Calculated properties

AlAu$_{4}$Ga$_{3}$La$_{2}$ (C222, no. 21), palladium incorporated on the gold sublattice (site 2 of 3), 1 in 12 | r²SCAN+SOC | density of states within about 0.4 eV of the Fermi level 0.479 states/eV per atom
Ti2WMoSe8 (Imm2), Pb substituting for Ti, 1 in 4 | r²SCAN+D3(BJ) | lattice constant a 3.421 Å | lattice constant b 26.00 Å | lattice constant c 5.927 Å | mean distance from the doped site to its 6 nearest neighbours 2.798 Å | change in volume per atom 3.446 %
AsCu$_{3}$S$_{4}$ (P$\bar{4}$3m, no. 215), scandium incorporated on the copper sublattice, 1 in 12 | DFT (LDA) (remark: doubtful: it includes the strain energy of another functional's geometry) | substitution energy -2.70 eV
Cl$_{2}$IK (R$\bar{3}$m, no. 166), neutral native iodine interstitial, 28-atom cell | DFT (LDA) | calculated gap between filled and empty levels 0.419 eV
BiTiZn (I4/mmm, no. 139) | PET-OMat-S (machine-learned potential) | energy of formation -0.15 eV per atom
ordered CdS$_{0.2}$Se$_{0.8}$ (Immm, no. 71), (100)-oriented surface, 7.9 Å film | DFT (LDA) | work function 5.23 eV
AgCaGe$_{2}$ (Pnma, no. 62) | DFT (LDA) (remark: doubtful: it includes the strain energy of another functional's geometry) | energy of formation -0.42 eV per atom
C$_{4}$F$_{2}$O$_{2}$Tl (P$\bar{1}$, no. 2), phosphorus incorporated on the oxygen sublattice (site 2 of 2), 12.5% P | DFT (LDA) (remark: doubtful: the moment doesn't fit the electron count, so bands are partly filled on this k-mesh) | net spin moment of the cell 0.611 μB | largest spin moment on one atom 0.090 μB